At the r2SCAN+rVV10 level, a Bi₄Si₃O₁₂(110)/Na₂Te(110) stack shows a work of separation of 0.758 J/m^2, a shortest film–substrate distance of 2.17 Å and an interface dipole of 0.599 eV.
At the r2SCAN+rVV10 level, a GaP(110)/K₂Se(110) stack shows a work of separation of 0.652 J/m^2, a shortest film–substrate distance of 2.47 Å and an interface dipole of 2.52 eV.